Calculated properties

We ran HSE12s+SOC on intermetallic PdNiIn4 (P4/mmm) and found that its volume is 20.6 Å³ per atom. When the lead tin zinc telluride PbSnZnTe3 (I4mm) is calculated with DFT-r2SCAN, the formation energy is -0.28 eV per atom. When H3GaNF3 (Aem2) (ε_biax = +0.75% in the (010) plane) is calculated with DFT-r2SCAN (remark: doubtful), the hole mass (harmonic mean over directions) is 4.354 m_e. We ran Stillinger-Weber (force field) on ordered Cd0.4Hg0.6S0.4Se0.6 (Cm) (-3.6% biaxial strain in (100), no Poisson relaxation) and found that its energy relative to the unstrained cell is 30.30 meV/atom and its mean in-plane stress, positive in tension is -5.370 GPa. When intermetallic Mo5Cr (C2/m) (+1% uniaxial strain parallel to [010]) is calculated with OFR2, the computed band gap is 0.00 eV. When Nb2Co7 (C2/m) (+1.6% biaxial strain in the (100) plane) is calculated with DFT-r2SCAN, the density of states within about 0.2 eV of the Fermi level is 1.101 states/eV per atom, the spin polarisation near the Fermi level is -48.45 % and the largest spin moment on one atom is 1.611 μB. When SrAuAl2Ge (I4mm) (at 1 GPa) is calculated with DFT (LDA), the density of states within about 0.2 eV of the Fermi level is 0.255 states/eV per atom. We ran PET-OMat-S (machine-learned potential) on intermetallic Ag2Cu3CoSn2 (Pm) and found that its lowest optical phonon at the zone centre (negative if imaginary) is 68.41 cm⁻¹.